DFT results

crystal, space group, case, functional, total spin-up minus spin-down population of the C atoms [electrons], total spin-up minus spin-down population of the O atoms [electrons], total spin-up minus spin-down population of the Si atoms [electrons], total spin-up minus spin-down population of the Ti atoms [electrons]
4H-silicon carbide, P6₃mc, "O_C-Ti_Si associate, 4H polytype, charge -1, spin 1/2, on the hexagonal site of C and the quasi-cubic site of Si, about Cs symmetry", hybrid DFT (HSE06), 0.08, 0.00, 0.07, 0.84